Gd3MnAlS7 (P63): theory against experiment

### Lattice constant c
| source | value | notes |
|---|---|---|
| PBE+U | 6.164 Å | calculated |
| lab | 6.12 Å | - |

### Lattice constant a
| source | value | notes |
|---|---|---|
| PBE+U | 9.791 Å | calculated |
| lab | 9.715 Å | - |